{"compound": "Ag2HgSiTe2S2", "space_group": "C2", "method": "r²SCAN with spin-orbit coupling", "spin splitting at the valence edge in r2SCAN [meV]": 98, "linear coefficient of the valence edge's spin splitting in r2SCAN [eV Å]": 0.80, "share of Rashba's pattern in the valence edge's spins in r2SCAN [%]": 38, "share of the valence edge's spins on one axis in r2SCAN [%]": 100, "overall share of the valence edge's spins on one axis in r2SCAN [%]": 95}
{"compound": "Mg₄NaP₃", "space_group": "P4/mmm, tetragonal", "system": "(001) slab, against: water", "method": "r²SCAN+rVV10", "remark": "the crystal distorts in a learned potential", "semilocal ionisation energy [eV]": 3.95, "semilocal electron affinity [eV]": 2.82}
{"compound": "Cd3TeO6", "space_group": "P21/c", "method": "r2SCAN", "magnetic moment [μB per atom]": 0.00}
{"compound": "Sc6Se5", "space_group": "C2/m", "method": "r²SCAN+rVV10", "computed band gap [eV]": 0.00}
{"compound": "ZnMoO4", "space_group": "P2/c", "method": "r2SCAN", "density [g/cm³]": 5.72, "energy above competing phases [meV/atom]": -26, "cohesive energy [eV/atom]": 5.06, "observed": "ZnMoO4 (P-1): density 4.34 g/cm³"}
{"compound": "Ba₃N₄O₉Si₆", "space_group": "P3, trigonal", "method": "G₀W₀@r²SCAN", "computed excess of the least direct gap over the band gap by G0W0, before the exciton [eV]": 0.30}
{"compound": "Hg4BeSe5", "space_group": "I-4", "method": "HSE06", "computed least direct gap [eV]": 0.62, "computed band gap with spin-orbit coupling [eV]": 0.50}
{"compound": "Nd₂PtSi₂", "space_group": "C2/m, monoclinic", "method": "r2SCAN", "formation energy [eV per atom]": -1.06}
{"compound": "Hf6CN5", "space_group": "C2/m", "system": "dilute Y solute", "method": "r2SCAN", "heat of solution of Y [eV]": -1.93, "heat of solution of Y at saturation [eV]": 0.39, "change of volume by one atom of Y [Å³]": 4.8}
{"compound": "La3Ni4Si4", "space_group": "Immm", "system": "compare: mixture", "method": "LDA", "volume in LDA [Å³ per atom]": 17.48, "formation energy in LDA [eV per atom]": -0.775}
{"compound": "Ag2HgSiS4", "space_group": "Pmn21", "method": "r²SCAN+rVV10", "shear modulus [GPa]": 14, "Young's modulus [GPa]": 40}
{"compound": "CdHgMg₂S₄", "space_group": "I4̄2m, tetragonal", "system": "(102) slab", "method": "r2SCAN", "ionization energy [eV]": 6.41}
{"compound": "Co₅Sc₆", "space_group": "I4/mmm, tetragonal", "method": "PBEsol", "formation energy [eV per atom]": -0.33}
{"compound": "Ge₂LaPd₂Sc", "space_group": "P3̄m1, trigonal", "system": "(0001) slab", "method": "r2SCAN", "surface energy [J/m²]": 1.38}
{"compound": "Ba₂BiO₆Y", "space_group": "R3̄, rhombohedral", "method": "G₀W₀@r²SCAN (with r²SCAN's spin-orbit coupling added)", "computed least direct gap by G0W0 with spin-orbit coupling [eV]": 4.34, "computed excess of the least direct gap over the band gap by G0W0 with spin-orbit coupling [eV]": 0.00}
{"compound": "chalcopyrite CdSiAs2", "space_group": "I-42d", "method": "G0W0 with spin-orbit coupling", "computed band gap [eV]": 1.53, "observed": "band gap 1.55 eV (chalcopyrite)"}